Calculations on a freestanding (001)-oriented ZrO2 thin film 6 cation layers thick, cut from the ferroelectric orthorhombic Pca2_1 phase (polar axis ∥ c, biaxial strain ε = +1.5%, uncapped, P+ and P− faces as in the as-cut film) with r²SCAN+rVV10 (remark: not checked against measurements; the film left that phase as it relaxed, and what it became depends on the search; the k-mesh can miss a band edge) yield an ionization energy I at the face with positive polarization charge of 7.59 eV, an ionization energy of the negative polar surface of 7.60 eV, an E_ea (positively polarised face) of 3.57 eV, an E_vac − E_CBM at the negative polar face of 3.57 eV and a calculated electronic band gap (counting any surface states) of 4.02 eV. Calculations on a free-standing (100)-oriented film of polar orthorhombic HfO2 (Pmn21, 7 cation layers thick) (3.4 x 5.1 x 3.8 Å reference cell for hkl, uncovered surfaces) with r²SCAN+rVV10 (remark: the same calculation in HSE06 missed its lab check; it may have no barrier to the lower form; only metastable; the k-mesh can miss a band edge) yield an IP (bulk VBM, average of both sides) of 5.72 eV. Calculations on a free-standing (010) film of 6 cation layers cut from monoclinic (P21/c) Hf0.5Zr0.5O2 (Hf and Zr in alternate planes, with 1 HF taken up on each face per 27 Å² cell) with r²SCAN+rVV10 (remark: not checked against measurements; sensitive to the arrangement of H; the k-mesh can miss a band edge) yield a VBM depth below the mean vacuum level of the two faces of 7.88 eV, an EA (average of both surfaces) of 3.42 eV and a calculated electronic band gap (counting any surface states) of 4.46 eV.